First-principles data

With PBEsol+SOC, we obtain for CoNi3Ge2 (P4mm, No. 99) an average DOS within approximately ±0.2 eV of the Fermi level of 0.674 states/eV per atom.

With EV93, we obtain for K2Sn4SeS7 (P1, No. 1) (+3% biaxial strain parallel to (010)) (remark: doubtful) a reciprocal of the direction-averaged inverse hole effective mass of 3.240 m_e.

With DFT (PBEsol), we obtain for CaZnCdWO6 (R3, No. 146) a calculated bandgap energy of 2.80 eV.

With r2SCAN meta-GGA, we obtain for Sn3C2 (I-4m2, No. 119) (remark: doubtful: it includes the strain energy of another functional's geometry) an E_form of 1.01 eV atom⁻¹.

Calculations on SnPtTe4 (C2/m) with r²SCAN+rVV10 yield a mean Te-site bond distance (CN = 3) of 2.825 Å.

Calculations on Fe2CoPt2Ni (P4mm, No. 99) with MACE-MPA-0 (machine-learned potential) yield an atomic volume of 13.2 Å³ per atom.

Calculations on Mg2HfGeO6 (R3, No. 146) (+1.2% strain applied along the [0001] axis) with SCAN yield a reciprocal of the direction-averaged inverse hole effective mass of 1.591 m_e.

Calculations on CaRu4Sb12 skutterudite with DFT (PBEsol) yield an E_form of -0.30 eV atom⁻¹.